When the Be-B pair (Be$_\text{i}$–B$_\text{Ga}$) in hexagonal gallium nitride (charge +1, spin 1/2, about Cs symmetry, nucleus: Ga with 4 N at 1.93 to 2.04 Å, 3.25 Å from the atom with the most spin, mean of 2 alike) is calculated with r²SCAN on HSE06 geometries (remark: this charge is never the stable one; the isotropic part lacks core polarization; in a test radical the isotropic part was over 25% off the all-electron value), the isotropic ⁶⁹Ga hyperfine coupling a is 44.4 MHz and the axial ⁶⁹Ga hyperfine coupling b (A∥ = a + 2b) is 1.98 MHz.